Simulation summary

Calculations on KAgHfTe3 [P21/m] with r2SCAN meta-GGA yield a magnetic moment per atom of 0.00 μ_B/atom.